Computed values

crystal & symmetry & system & method & remark & result \\
\hline
portlandite (CaH2O2) & - & neutral Vac_Ca, calculated in a cell of 45 atoms & rVV10 & doubtful: the result may have an error that comes from the set-up or the analysis & largest on-site spin moment 0.089 μ_B \\
CrSeBr & P3m1 & atomically thin sheet, 2-layer & rVV10+SOC & - & largest on-site spin moment 3.019 μ_B; max. abs. orbital moment on a single atom 0.003 μ_B \\
MgLa2IrO6 & P21/c & (010) slab, film 11.2 angstroms in thickness & r2SCAN+D3(BJ) & - & largest on-site spin moment 0.526 μ_B \\
FeB4 & P63/mmc & - & r²SCAN & doubtful & largest on-site spin moment 1.331 μ_B \\
diamond cubic Si & - & Te_Si, 1 of 54 replaced & LDA & - & largest on-site spin moment 0.000 μ_B \\
RbEuS2 & R-3m & (11-20) slab, film 4.1 angstroms in thickness & r²SCAN & - & largest on-site spin moment 6.139 μ_B \\
fluorite NpO2 & - & - & r²SCAN & - & largest on-site spin moment 2.694 μ_B \\
Ba2CrO3F & P4/nmm & (100) slab, film 7.9 angstroms in thickness & HISS & - & largest on-site spin moment 2.538 μ_B \\
VAlO3 & P21/m & - & HSE06 & not the ground state & largest on-site spin moment 1.694 μ_B \\
Fe6Co5Ni & - & (10-10) film, about 10 Å thick ({211} on the underlying cubic axes), with Mo for the outermost Fe & BEEF-vdW & doubtful & largest on-site spin moment 2.790 μ_B \\
BaMnPtO6 & P312 & - & LDA+U & - & largest on-site spin moment 2.769 μ_B \\
K6MnTe4 & P63mc & - & r2SCAN+rVV10 & - & largest on-site spin moment 4.503 μ_B \\
ScHfCoZn & P4mm & - & PBEsol & doubtful & largest on-site spin moment 0.391 μ_B \\
VPt3S8 & P-3m1 & - & HSEsol & - & largest on-site spin moment 1.242 μ_B \\
Sr2SnO4 & P42/ncm & Mo substituting for Sn, 1 in 4 & LDA & doubtful: differences from other cells or methods may come from unequal k-meshes, smearings or other settings & largest on-site spin moment 0.950 μ_B \\
Sr2FeNbO6 & P21/c & (010) slab, film 5.6 angstroms in thickness & PBEsol & not the ground state & largest on-site spin moment 3.554 μ_B \\